Within r2SCAN, Bi1 Cs1 Te1 Ti2 (I4mm, #107) is found to have a density of 5.70 g/cm³, an energy above competing phases of 95 meV/atom, a cohesive energy of 3.52 eV/atom and a states at Fermi level of 0.21 per eV per atom. Within r2SCAN, Cs2Sr(TeO4)(TeO3) (P3m1) is found to have a density of 4.16 g/cm³, an energy above competing phases of 60 meV/atom and a cohesive energy of 4.03 eV/atom.